Calculated properties

Task: estimate the r2SCAN meta-GGA result for BaSrPt₁₀ (space group Pmmm, No. 47).
Answer: average Bader volume of Ba 22.2 Å^3, average Bader volume of Sr 17.0 Å^3 and average Bader volume of Pt 18.9 Å^3

Task: estimate the r2SCAN meta-GGA result for ScCo₂Sn (space group P6₃/mmc, No. 194).
Answer: plasma frequency 2.12 eV, RMS Fermi velocity 2.34 ×10⁵ m/s, ρ0 × λ 28.6 ×10⁻¹⁶ Ω m², lowest plasma frequency ωp 1.91 eV, plasma frequency along the direction where it is highest 2.50 eV and ρλ product along the best axis 19.4 ×10⁻¹⁶ Ω m²

Task: estimate the r2SCAN meta-GGA result for LaNiRhSnAs (space group P4/nmm, No. 129).
Answer: V/N 19.3 Å³/atom

Task: estimate the r2SCAN meta-GGA result for LiTe₂F₉ (space group P-1, No. 2).
Answer: occupation n_5s per Te atom 1.6, occupied Te 5s band center relative to the valence band maximum -7.59 eV, occupation n_5p per Te atom 1.5, occupied Te 5p band center relative to the valence band maximum -4.69 eV, occupation n_2p per F atom 5.6 and occupied F 2p band center relative to the valence band maximum -3.13 eV